With r²SCAN, we obtain for SnPbSi4C3Ge3 [Cm] (remark: doubtful: the cell and its end members may not have kept one structure) an energy relative to the composition-weighted average of Sn2Si4C3Ge3 and Pb2Si4C3Ge3 in their Cm forms of 55.77 meV per atom.